When TaW2Rh (Fm-3m) is calculated with PBEsol+SOC, the mean density of states in a window of roughly ±0.2 eV centred on E_F is 1.367 states/eV per atom.